With HSEsol, we obtain for GaTaO4 (P21) a net magnetic moment of 0.00 μB/atom. With DFT (PBE), we obtain for tetragonal RbTlF4 (I41/amd) a net magnetic moment of 0.00 μB/atom. Calculations on orthorhombic HfWO5 (Cmcm) with DFT (PBE) yield a net magnetic moment of 0.00 μB/atom. With DFT (r2SCAN), we obtain for orthorhombic KRe4As2 (Cmmm) a net magnetic moment of 0.00 μB/atom.